Simulation summary

BaPtZn (space group P6_3/mmc, No. 194), neutral vacancy on the Zn sublattice, pure-element reservoirs, 24-atom supercell by HSE (remark: doubtful: it includes the strain energy of another functional's geometry) → E_form 1.1 eV
Sr2CaRuO6 (space group Fm-3m) by HSEsol (remark: not the ground state) → magnetization M 0.2 Bohr magnetons per atom
AlCaPt(100) (space group P4/nmm, No. 129), film 4.2 angstroms in thickness by r²SCAN (remark: doubtful) → density of states within about 0.2 eV of the Fermi energy 0.580 states/eV per atom
Cs2MgPb (space group Cmcm, No. 63), neutral Pb-on-Mg antisite, pure-element reservoirs, 32-atom supercell by r2SCAN+SOC (remark: doubtful: it includes the strain energy of another functional's geometry) → E_form 0.0 eV
MnPd7 (space group Fm-3m, No. 225), Cu replacing Pd (next to 12 Pd), sublattice concentration 1/28 by GGA-PBEsol (remark: not the ground state) → density of states within about 0.4 eV of the Fermi energy 1.206 states/eV per atom, spin polarisation near the Fermi level 0.10 %, highest spin moment of any atom 4.089 Bohr magnetons
SnYZn (space group P6_3/mmc, No. 194), Ca replacing Y (next to 6 Zn), sublattice concentration 1/12 by GGA-PBEsol (remark: doubtful) → ΔE_sub 0.5 eV
ClI2Li3 (space group Imm2, No. 44), neutral vacancy on the Cl sublattice, pure-element reservoirs, 30-atom supercell by PET-OMat-S (machine-learned potential) → E_form 4.6 eV
CrTiSiN (space group R3m), (11-20) surface, 8.7 Å film by r2SCAN+rVV10 → work function 3.6 eV
Fe2Pd3Pt3 (space group Fmmm, No. 69) by GAM (remark: not the ground state) → density of states within about 0.4 eV of the Fermi energy 0.994 states/eV per atom, spin polarisation near the Fermi level -51.38 %, highest spin moment of any atom 3.448 Bohr magnetons, MCA energy (positive for easy-axis anisotropy) 0.016 meV/atom, MAE density (easy axis if positive) 0.173 MJ/m³, orbital contribution to the magnetic moment of the most magnetic element 0.094 Bohr magnetons
CoZr4(010) (space group Ibam, No. 72), film 6.3 angstroms in thickness by LDA → work function 3.0 eV
AlCu4Pt3 (space group R3m, No. 160), Au replacing Cu (site 3 of 4), doped with 25% gold by LDA → density of states within about 0.4 eV of the Fermi energy 0.611 states/eV per atom
TiCoPtCu (space group Pmmm), Zn substituting for Pt, 1 in 8 by optB88-vdW → density of states within about 0.4 eV of the Fermi energy 0.646 states/eV per atom
GaS3Te4Y8 (space group R-3m, No. 166), neutral interstitial N atom, supercell size: 32 atoms by r²SCAN → maximum host-atom displacement 0.488 Å
ordered Hf0.5Ti0.5Ge2(110) (space group C2/m, No. 12), film 5.9 angstroms in thickness by HSEsol → density of states within about 0.2 eV of the Fermi energy 0.359 states/eV per atom
CuIrS2(11-20) (space group R-3m, No. 166), film 10.7 angstroms in thickness by HSE12s → theoretical lowest direct bandgap 1.324 eV
TiNbPd14 (space group Cmmm) by r²SCAN → mean Nb–neighbor distance (12 nearest neighbors) 2.741 Å
AgScZn2 (space group F-43m, No. 216), Mg replacing Ag, sublattice concentration 1/8 by r²SCAN → a 6.436 Å, average bond length at the dopant site (8 nearest neighbors) 2.829 Å, volumetric strain based on volume per atom 0.520 %
PbSe2Sn, neutral Pb-on-Sn antisite in a sheet, supercell size: 36 atoms by rVV10 (remark: doubtful) → valence band maximum below the vacuum level 5.7 eV
Pd2AsSe (space group P21/c), (001) surface, 5.7 Å film by r²SCAN → E_surf 0.8 J m-2
PbSe2Sr (space group P4/mmm, No. 123), Sb replacing Pb, sublattice concentration 1/8 by r²SCAN → a 4.407 Å, c 6.239 Å, average bond length at the dopant site (6 nearest neighbors) 3.053 Å, volumetric strain based on volume per atom 0.146 %
AuS2ScSeSn(010) (space group Cmcm, No. 63), film 21.0 angstroms in thickness by HSE → theoretical lowest direct bandgap 1.869 eV
Cu2LiS2Se2Ta (space group P2, No. 3) by GGA-PBEsol → bulk elastic modulus 25 GPa
C2GeSi4 (space group Cm, No. 8), Sn replacing Si (site 5 of 8), sublattice concentration 1/24 by r²SCAN → ΔE_sub 1.9 eV
GaInSeTe (space group P3m1, No. 156) by r2SCAN+D3(BJ) → formation enthalpy -0.5 eV atom⁻¹
Ag2CuMg(100) (space group I4/mmm, No. 139), film 10.0 angstroms in thickness by PET-MAD-S 1.6 (machine-learned potential) → E_surf 1.1 J m-2
Ba3O9Ta2Ti (space group P-3m1, No. 164) by SevenNet-l3i5 (machine-learned potential) → bulk elastic modulus 151 GPa
Al4EuRhSi2 (space group P4/mmm, No. 123) by GGA-PBEsol → density of states within about 0.4 eV of the Fermi energy 0.539 states/eV per atom, spin polarisation near the Fermi level 52.80 %, highest spin moment of any atom 6.736 Bohr magnetons
Ni3Y (space group C2/m, No. 12), Ta replacing Y (16-fold site), sublattice concentration 1/9 by HSE (remark: doubtful: the cells may be in different spin or electronic states, so their differences needn't come from the stated change) → density of states within about 0.4 eV of the Fermi energy 0.379 states/eV per atom, spin polarisation near the Fermi level -5.45 %, total spin moment per cell 8.201 Bohr magnetons, highest spin moment of any atom 0.838 Bohr magnetons
NbNi8, (100) film, thickness ≈ 11 Å, indexed as {110} in the underlying cubic cell, Cu substituted for the outermost Ni by LDA (remark: doubtful) → work function 4.8 eV
Ru2CuAl3 (space group Pmma) by PET-OMAD-S (machine-learned potential) → average volume per atom 13 Å³ per atom
AlFe6Ge (space group P-6m2, No. 187), neutral vacancy on the Fe sublattice (site 2 of 2), pure-element reservoirs, 24-atom supercell by SevenNet-0 (machine-learned potential) → E_form 1.1 eV
Co3FeNi8(10-10) (space group P-31m, No. 162), film 3.7 angstroms in thickness by MEAM (force field) → E_surf 2.0 J m-2